optB88-vdW on rev-vdW-DF2 geometries predicts that an ordered monolayer of the phosphonic acid C6H7O3P (R-PO(OH)2 → RPO3H* + ½ H2, R = phenyl) on bare θ-TaN(0001), ending in Ta (4.48 molecules per nm², 2 per cell) (remark: not checked against measurements; the uncoated surface has a lower, rebuilt form; a packing with broken molecules is lower, so the layer may not last) has a reaction energy per molecule relative to the uncoated surface and gas-phase molecules (negative = favorable) of -3.80 eV.
BEEF-vdW on rev-vdW-DF2 geometries predicts that an ordered monolayer of the sulfonic acid C12H26O3S (R-SO3H → RSO3* + H*, R = dodecyl, H* on a surface anion) on adsorbate-free RuO₂(110) (2.55 molecules/nm², 1 per cell) (remark: not checked against measurements; r2SCAN+rVV10's magnetism here may be an artefact; without spin, though the layer may be magnetic) has a reaction energy per molecule relative to the uncoated surface and gas-phase molecules (negative = favorable) of -3.29 eV.
BEEF-vdW on rev-vdW-DF2 geometries predicts that an ordered monolayer of the carboxylic acid C7H6O2 (R-COOH → RCOO* + ½ H2, R = phenyl) on bare Al(111) surface (4.15 molecules/nm², 2 per cell) (remark: not checked against measurements; a thicker slab binds a little more weakly) has a reaction energy per molecule relative to the uncoated surface and gas-phase molecules (negative = favorable) of -1.96 eV.
r²SCAN+rVV10 on rev-vdW-DF2 geometries gives an ordered monolayer of the sulfonic acid C6H6O3S (R-SO3H → RSO3* + H*, R = phenyl, H* on a surface anion) on pristine (110) surface of rutile SnO₂ (2.33 molecules/nm², 1 per cell) (remark: not checked against measurements; sensitive to the slab's thickness) a reaction energy per molecule relative to the uncoated surface and gas-phase molecules (negative = favorable) of -3.66 eV.